formula, symmetry, case, method, remark, result
trigonal In5BN6, P31m, -, PET-MAD-S 1.6 (machine-learned potential), -, shear modulus (Hill average) 71.43 GPa; Young's modulus (Hill average) 187.5 GPa; elastic constant C11 262.0 GPa; elastic constant C12 126.6 GPa; elastic constant C13 108.1 GPa; elastic constant C33 288.0 GPa
tetragonal SrZn2Ge2, I4/mmm, +1% uniaxial deformation along [100], DFT (PBE), -, density of states within about 0.2 eV of the Fermi level 0.225 states/eV per atom
Li2TiWO6, R3, -, DFT (PBEsol), -, lattice constant a 5.069 Å; lattice constant c 14.09 Å; density 5.427 g/cm³; mean distance to the nearest neighbour 1.895 Å; shortest distance from Li to its first shell of neighbours 2.084 Å; longest distance from Li to its first shell of neighbours 2.252 Å
NaScHf2O6, I-42m, at 16 GPa, GLLB-SC, doubtful, mean electron effective mass 3.74 electron masses